Task: estimate the r2SCAN+rVV10//rev-vdW-DF2 result for the reaction step from Al(CH$_3$)$_2$* and RhF$_6$* to Al(CH$_3$)$_2$F* and RhF$_5$* on the Rh(111) facet (remark: this method puts whole depositions too far uphill; the energy of spin polarization is rev-vdW-DF2's; the slab's lower magnetic state isn't used).
Answer: reaction energy for separately adsorbed reactants and products -3.04 eV

Task: estimate the r2SCAN with spin–orbit coupling result for Ti$_2$AlC MAX phase (remark: not checked against measurements).
Answer: ρλ along the a axis at constant λ 12.4 ×10⁻¹⁶ Ω m², ρ₀λ product along c (constant mean free path approximation) 51.6 ×10⁻¹⁶ Ω m² and direction-averaged ρ₀λ product (constant mean free path approximation) 16.6 ×10⁻¹⁶ Ω m²

Q: What does DFT (r2SCAN) give for the B$_{Si}$–H$_{i}$ complex in 4H-SiC (P6$_3$mc) (4H polytype, charge 0, C3v symmetry, local vibrational mode: the 2nd highest of 3, in a phonon gap) (remark: its lab check passed, but had no case like this)?
A: The mode frequency (harmonic) is 672 cm-1, the ω$_{harm}$ (96-site cell, 1 k-point) is 676 cm-1, the harmonic vibrational frequency of the deuterated defect (H → D) is 660 cm-1, the mode wavenumber in the harmonic approximation (defect B as B-10 rather than B-11) is 676 cm-1 and the harmonic frequency with ¹³C replacing one ¹²C atom 1.09 Å from the defect's H is 660 cm-1.

Q: What does DFT (r2SCAN) give for an O atom (bonded to 2 In, 1 Ga and 1 Zn; 2.99 Å from the defect) at interstitial H (charge -1; as H on metal; nearest metals Zn at 1.7 Å, Zn at 1.7 Å, Ga at 2.8 Å, Zn at 3.0 Å and In at 3.1 Å) in amorphous In-Ga-Zn-O (In:Ga:Zn = 5:1:6) (remark: such values missed their lab check; a learned potential made the glass; usually not the lowest form at this charge)?
A: The ¹⁷O C_Q is 3.16 MHz and the asymmetry parameter of the nuclear quadrupole interaction is 0.73.

Task: estimate the r2SCAN on HSE06 geometries result for the Mn$_{Si}$ defect in diamond cubic Si (Fd$\bar{3}$m) (charge -1, spin 2, about Cs symmetry, nucleus: Si with 4 Si at 2.33 to 2.36 Å, 3.94 Å from the atom with the most spin) (remark: may be spin-contaminated).
Answer: Voronoi spin population of the atom 0.018 electrons

Task: estimate the rev-vdW-DF2 result for Ti(N(CH3)2)2(NH2)Cl adsorbed on N/Ti-terminated TiN(100) (remark: this method missed its lab check).
Answer: ΔE$_f$ (vs. Ti(s), CH$_4$(g), NH$_3$(g), HCl(g), H$_2$(g)) -2.45 eV

Task: estimate the HSE06 on r2SCAN geometries result for an In atom (neighbours O at 2.12, 2.14, 2.16, 2.18, 2.26 and 2.42 Å; nearest metal In at 3.16 Å; 4.45 Å from the defect) at an O vacancy (charge +1; the missing O was bonded to 1 In, 1 Ga and 1 Zn; nearest metals In at 1.8 Å, Zn at 2.1 Å, Ga at 2.8 Å, In at 3.0 Å and Ga at 3.3 Å) in low-density non-crystalline InGaZnO$_4$ (mass density 5.24 g/cm³) (remark: a learned potential made the glass; this form is never the stable one in HSE06).
Answer: s-projected atomic spin population (PAW sphere) 0.003 electrons, p-orbital spin population in the atom's PAW sphere 0.000 electrons and d-orbital spin population in the atom's PAW sphere 0.000 electrons

Task: estimate the rev-vdW-DF2 with HSE06 band edges result for the Nb$_{La}$ defect in hexagonal La$_2$O$_3$ (atoms exchanged with reservoirs of the pure elements) (remark: not checked against measurements).
Answer: formation energy ΔE$_f$ with the Fermi level at the center of the bandgap 2.16 eV and ground-state defect charge for E$_F$ − E$_V$ = E$_g$/2 2 e

Task: estimate the r2SCAN+rVV10 result for chromium atom replacing sulfur in a free-standing 2H-WS$_2$ monolayer (remark: a lower bound, as the guest's own compounds aren't counted; not checked against measurements).
Answer: formation energy of the neutral defect under W-rich conditions, with μ_Cr referenced to bcc Cr 2.89 eV and formation energy of the neutral defect under S-rich conditions, with μ_Cr referenced to bcc Cr 4.17 eV

Task: estimate the DFT (r2SCAN) result for Al (Fm-3m).
Answer: length of lattice vector a 3.988 angstrom
Experimentally, Al (Fm-3m) has a = 4.05 Å.

Q: What does r2SCAN+rVV10 give for wurtzite AlN:Sc with 41.7% cation substitution and Sc columns running along the c axis (σ = 0, Al$_{28}$Sc$_{20}$N$_{48}$ cell, uniform +P → layered hexagonal → −P switching)?
A: The switched charge density along c divided by two (P$_s$) is 100.3 μC/cm², the anion switching displacement relative to the cations (mean) is 0.967 angstrom and the effective charge of an anion over its travel is -3.04 e.

Q: What does DFT (r2SCAN) give for thorium at the Σ9 (221)[1$\bar{1}$0] symmetric tilt grain boundary in fcc iridium (areal solute density 1/0.89 nm⁻²) (remark: only its sign was checked against measurements)?
A: The effect of solute on work of separation, per solute atom, Rice-Wang (positive = cohesion-enhancing, negative = embrittling), ground-state solute site on either fracture surface is -2.52 eV and the Δ(2γ_int), solute at its most stable site on either fracture surface is -0.46 J/m2.

Q: What does transition-state theory with Eckart tunneling on PBE0-D3(BJ)//ωB97X-D3(BJ) give for NbCl$_5$ + N$_2$H$_4$ → Nb(NH$_2$NH)Cl$_4$ + HCl (gas-phase protonolysis) (remark: the same calculation in ωB97M-V missed its lab check on rates; overstated, as the saddle lies below the reactants)?
A: The log10 rate constant (cm3 molecule-1 s-1, 100 °C, high-P limit) is -12.4, the log10 rate constant (cm3 molecule-1 s-1, 200 °C, high-P limit) is -13.0, the log10 rate constant (cm3 molecule-1 s-1, 300 °C, high-P limit) is -13.4 and the log10 rate constant (cm3 molecule-1 s-1, 400 °C, high-P limit) is -13.6.

Task: estimate the CCSD(T)//PBE0-D3(BJ) result for the gas-phase reaction YCp3(NCMe) → YCp3 + MeCN (NCMe: acetonitrile) (remark: not checked against measurements).
Answer: BDE at 298 K 63.8 kJ mol⁻¹

Q: What does DFT (PBEsol) give for Mg/W co-substituted wurtzite AlN with cation-site fractions of 25% Mg and 8.33% W (fully relaxed, single Al$_{32}$Mg$_{12}$W$_4$N$_{48}$ SQS) (remark: the gap is narrow, which makes responses unsure)?
A: The clamped static relative permittivity perpendicular to the c axis is 10.25 and the c-axis static dielectric constant, strain-clamped is 12.50.

Task: estimate the DFT-LDA result for wurtzite ZnO doped with Ge (4.17% of cation sites), charge-compensated by cation vacancies (4.17% of cation sites) (fully relaxed, single Zn$_{44}$Ge$_2$O$_{48}$ SQS) (remark: not checked against measurements).
Answer: piezoelectric coupling coefficient k$_t$^2 7.8 %

Task: estimate the PBEsol (partly with r2SCAN force constants) + T-matrix and Boltzmann transport result for the Fe$_{i}$ defect in wurtzite AlN (P6$_3$mc) (q = +2, without phonon-carrier scattering, orientational average) (remark: the same calculation in r2SCAN missed its lab check on dopants that give free carriers; the defect's scattering is probably a little low).
Answer: number density of defects degrading the 300 K lattice thermal conductivity by 10% 8.1e+18 cm^-3 and number density of defects degrading the 300 K lattice thermal conductivity by 50% 9.7e+19 cm^-3

Q: What does transition-state theory on HSE06-D3(BJ)//r2SCAN+rVV10 give for the reaction O-H* + Mo(NtBu)2(NMe2)2 → O-Mo(NtBu)2(NMe2)* + HNMe2 (Mo(NtBu)2(NMe2)2 = bis(tert-butylimido)bis(dimethylamido)molybdenum) at a full inhibitor layer of bis(dimethylamino)dimethylsilane (bound by SiMe2(NMe2)2 + H* → SiC4H12N* + C2H7N; 1.8 per nm²), less one molecule per cell, on amorphous Al2O3 with 7.2 OH per nm² (1.11 nm² cell, gas at 10 Pa) (remark: not checked against measurements; crowded by its periodic images; from a constrained structure, not a true saddle; one patch of a glass that a learned potential made; the slab has a lower form; the top may be a constrained point on the way into the layer; with estimated vibrations)?
A: The Arrhenius E$_a$ of the reaction from the adsorbed state at 250 °C is 0.69 eV and the base-10 logarithm of the unimolecular rate constant from the adsorbed state in s⁻¹ at 250 °C is 5.4.

Task: estimate the HSE06 on r2SCAN geometries result for the three-layer twin on (111) in CdS (F$\bar{4}$3m) (for the two interfaces together) (remark: not checked against measurements).
Answer: planar fault energy -11.4 mJ/m²

Q: What does r2SCAN+rVV10 give for GaN in the wurtzite structure (film orientation (0001), biaxial strain ε = +1%)?
A: The ρ is 6.057 g cm⁻³, the effective polar phonon frequency normal to the c axis is 542 cm-1 and the ω$_{eff}$,∥ of the polar phonons (∥ c) is 525 cm-1.

Task: estimate the HISS result for O vacancy near the amorphous HfO$_2$/amorphous InGa$_3$Zn$_2$O$_8$ interface (z = 4.0 Å into a-InGa$_3$Zn$_2$O$_8$ (z = 0 at interface 2), bonding neighbors: 1 Ga, 3 In) (remark: one site in one model; a metastable level in HSE06; the glass itself may hold the carrier; the defect moves or rebonds away from this site; includes a wider rearrangement of the stack; not converged with the cell's size; the same calculation in HSE06 missed its lab check).
Answer: trap energy E$_T$ − E$_V$ for the +1/0 transition, with respect to the a-InGa$_3$Zn$_2$O$_8$ valence band 3.26 eV

Task: estimate the ωB97M-V//ωB97X-D3(BJ) result for the gas-phase dissociative electron attachment e⁻ + CoCl2(PMe3) → CoCl(PMe3)⁻ + Cl (remark: not checked against measurements; a ground state's spin is unsure).
Answer: reaction threshold energy from thermochemistry at 0 K 3.29 eV

Task: estimate the r2SCAN+rVV10 result for an anatase TiO$_2$ supercell of 8 formula units with 1 Y substituting for Ti and 1 F for O (lowest-energy arrangement identified, zero stress, space group Cm (No. 8)) (remark: not checked against measurements; functionals give different space groups).
Answer: O-projected weight of the valence band edge 0.94 and proportion of the conduction band edge derived from titanium states 0.98

Q: What does DFT (PBEsol) give for tetragonal (P42/nmc) Hf0.5Zr0.5O2 with Sr on 6.25% of the cation sites and compensating vacancies on 3.12% of the O sites (clamped to the polar phase's (111) plane at 0% biaxial strain, in its own lowest orientation, one quasi-random Hf15Zr15Sr2O62 cell) (remark: not checked against measurements; the tetragonal cell is distorted, and is tetragonal only on average)?
A: The one third of the trace of the optical dielectric tensor is 5.22.

Task: estimate the DFT (r2SCAN) result for Ca diffusing interstitially in diamond-cubic Ge (path: the lowest for long-range travel, charge +2) (remark: this method missed its lab check).
Answer: minimum eigenvalue of ΔP$_{ij}$ = P$_{ij}$(saddle) − ⟨P$_{ij}$(ground state)⟩, averaged over orientations, P being the elastic dipole tensor (positive for expansion) -6.9 eV, ΔP$_2$ (ΔP$_1$ ≤ ΔP$_2$ ≤ ΔP$_3$), principal values of the saddle-point elastic dipole minus the orientation-averaged ground-state dipole, positive = expansive 7.5 eV and max. principal value of the migration dipole tensor, transition state minus orientational average of the ground state (> 0 for expansion) 7.5 eV

Task: estimate the r2SCAN+rVV10 result for adsorbed C$_2$H$_6$ on hydroxylated bixbyite-type Y$_2$O$_3$(111), 3.1 bridging OH/nm² (adsorbed without dissociation, 0.52/nm²).
Answer: closest bonding distance of adsorbate H to surface Y 2.72 angstrom, largest Δd(C-H) on adsorption 0.007 angstrom and largest adsorption-induced change in C-C bond length 0.000 angstrom

Q: What does rev-vdW-DF2 give for surface-bound CH$_2$NH on silicon-terminated C54-TiSi$_2$(111) (remark: this method missed its lab check on binding energies)?
A: The adsorption Gibbs free energy ΔG$_{ads}$(T, p) at T = 200 °C and p = 10 Pa, harmonic approximation is -0.42 eV, the adsorption Gibbs free energy ΔG$_{ads}$(T, p) at T = 300 °C and p = 10 Pa, harmonic approximation is -0.14 eV and the adsorption Gibbs free energy ΔG$_{ads}$(T, p) at T = 400 °C and p = 10 Pa, harmonic approximation is 0.13 eV.

Task: estimate the LC-ωPBE-D3(BJ)/SMD//B3LYP-D4 with no outer waters result for the aqueous conversion of [Cu(C3H4N2)(OH)(H2O)3]⁺ (square pyramidal, doublet, ligand bound by 1 ring N, protonated at ring N) to [Cu(C3H4N2)(OH)(H2O)4]⁺ (octahedral, doublet, ligand bound by 1 ring N, protonated at ring N) (balanced by liquid water; ligand, in any protonation state: pyrazole) (remark: not checked against measurements).
Answer: standard free energy change ΔG° at 25 °C 12.5 kJ mol⁻¹

Q: What does ωB97M-V//ωB97X-D3(BJ) give for the product complex of the gas-phase protolysis Ir(MeCp)(chd) + HI → Ir(chd)I + MeCpH (singlet; MeCpH: 1-methylcyclopentadiene, chd: 1,3-cyclohexadiene) (remark: not checked against measurements)?
A: The H(298 K) − ΣH(free reactants, 298 K) is -56.0 kJ mol⁻¹.

Task: estimate the PBE0-D3(BJ)//ωB97X-D3(BJ) result for gaseous Ir(CO)(CNMe) (name: carbonyl(methyl isocyanide)iridium) (remark: not checked against measurements; a ground state's spin is unsure; the ion may have a lower form).
Answer: adiabatic ionization potential 7.46 eV

Q: What does r2SCAN-D4//ωB97X-D3(BJ) give for the gas-phase dissociation IrCp(py) → IrCp + pyridine (py: pyridine) (remark: not checked against measurements)?
A: The bond dissociation energy (BDE) at 0 K is 3.53 eV.

Q: What does binary-encounter-Bethe (BEB) theory on Hartree-Fock orbitals with an ωB97M-V threshold give for gaseous ReO3H (name: hydridotrioxorhenium) (remark: not checked against measurements; Hartree-Fock's electronic state may differ from DFT's)?
A: The 200 eV total electron ionisation (EI) cross-section is 6.70 Å², the 500 eV total electron ionisation (EI) cross-section is 4.26 Å² and the 1000 eV total electron ionisation (EI) cross-section is 2.67 Å².